Calculated properties

Al3N2As (P3m1) by DFT (PBE) -> volume 13.9 Å³/atom
NbMoS3Se, free-standing 2D crystal, in-plane εxx = εyy = -1% by DFT (PBEsol) -> N(E) within ~0.2 eV of EF 0.621 states/eV per atom, energy relative to the unstrained structure 3.144 meV/atom, mean in-plane stress (σxx + σyy)/2 (negative in compression) -1.498 N/m
orthorhombic Al2PAs (No. 31) by DFT (LDA) -> heat of formation -0.53 eV/atom
monoclinic Al2GeSiO7 (No. 8), -0.5% equibiaxial strain in (001) by DFT (PBE) (remark: doubtful) -> directional harmonic mean hole mass ⟨1/mh*⟩⁻¹ 1.960 m0